Calculated properties

At the RPBE ΔSCF on r2SCAN+rVV10 geometries level, a surface Ti atom (bonded to 5 N, and to O of the adsorbate; level with the adsorbate-free surface's top heavy atom) beside the adsorbed product of the step CoCp(CO)2 → Co(C5H5)(CO)* + CO* on clean (100)-oriented TiN surface (surface concentration Γ = 0.86 nm⁻²) (remark: its lab check passed, but had no case like this; its calibration, in a metal, may not carry over; the product may have lower forms) shows a Ti 2p3/2 core-level binding energy relative to E_F (calibrated against one experimental peak) of 455.02 eV.